Simulation summary

At the PBE level, ordered Zn₀.₅Cd₀.₅Te [P4/mmm, No. 123] shows a density of electronic states g(E) within roughly 0.4 eV on either side of the Fermi level of 0.397 states/eV per atom.
According to r²SCAN, Ge substituting for Si in NaAlSi [P4/nmm] (1 in 8) has a density of electronic states g(E) within roughly 0.4 eV on either side of the Fermi level of 0.107 states/eV per atom.
According to PBEsol, substitutional arsenic on the silicon site (AsSi) in Li₂Si [R-3m, No. 166] (1/8 substitution) has a density of electronic states g(E) within roughly 0.4 eV on either side of the Fermi level of 0.200 states/eV per atom.
According to r²SCAN, substitutional silver on the platinum site (AgPt) in Pt₃Se₅Te [P31m, No. 157] (1/9 substitution) has a density of electronic states g(E) within roughly 0.4 eV on either side of the Fermi level of 0.298 states/eV per atom.
At the PBE level, a neutral ruthenium-on-titanium antisite defect (RuTi) in NbRu₂Ti [Fm-3m, No. 225] (cell size N_atoms = 32) (remark: doubtful) shows a density of electronic states g(E) within roughly 0.4 eV on either side of the Fermi level of 0.791 states/eV per atom.
At the PBE level, substitutional phosphorus on the sulfur site (PS) in InS₂Ta [P3m1, No. 156] (1/18 substitution) shows a density of electronic states g(E) within roughly 0.4 eV on either side of the Fermi level of 0.351 states/eV per atom.
According to r²SCAN, substitutional carbon on the nitrogen site (CN) in AlBNP [Pmm2, No. 25] (12.5% C substitution) (remark: doubtful: the cells may differ in a second way, such as a distortion that only some of them made, so their differences needn't come from the stated change) has a density of electronic states g(E) within roughly 0.4 eV on either side of the Fermi level of 0.138 states/eV per atom.
At the LDA level, CN₂Zr₃ [P6₃22, No. 182] shows a density of electronic states g(E) within roughly 0.4 eV on either side of the Fermi level of 0.309 states/eV per atom.
According to r²SCAN, Al₆TaTi [Cmmm, No. 65] (+1.5% biaxial strain in the (001) plane, {110} in the parent tetragonal cell) has a density of electronic states g(E) within roughly 0.4 eV on either side of the Fermi level of 0.289 states/eV per atom.
According to PBE, substitutional oxygen on the nitrogen site (ON) (next to 3 Mg and 2 Sn) in MgN₂Sn [P-6m2, No. 187] (1/16 substitution) has a density of electronic states g(E) within roughly 0.4 eV on either side of the Fermi level of 0.049 states/eV per atom.
According to PBE, ordered CdS₀.₅Se₀.₅ [P4/mmm, No. 123] (remark: doubtful) has a density of electronic states g(E) within roughly 0.4 eV on either side of the Fermi level of 0.099 states/eV per atom.
At the AM05 level, a neutral carbon-on-nitrogen antisite defect (CN) in CN₂Ti₃ [P-3m1, No. 164] (cell size N_atoms = 24) shows a density of electronic states g(E) within roughly 0.4 eV on either side of the Fermi level of 0.338 states/eV per atom.
At the PBE level, a neutral silicon vacancy (VSi) in AsFeSi [F-43m, No. 216] (cell size N_atoms = 24) shows a density of electronic states g(E) within roughly 0.4 eV on either side of the Fermi level of 0.869 states/eV per atom.
According to PBE, a neutral Al vacancy (site 2 of 5) in WMoAl10 [P312] (36-atom cell) has a density of electronic states g(E) within roughly 0.4 eV on either side of the Fermi level of 0.281 states/eV per atom.
According to PBE, C₃GeSi₄ [P3m1, No. 156] has a density of electronic states g(E) within roughly 0.4 eV on either side of the Fermi level of 0.209 states/eV per atom.
At the rSCAN level, Cr5NbC6 [Pmmm] shows a density of electronic states g(E) within roughly 0.4 eV on either side of the Fermi level of 0.410 states/eV per atom, a spin polarization near EF of 65.23 % and a largest on-site spin moment of 2.034 Bohr magnetons.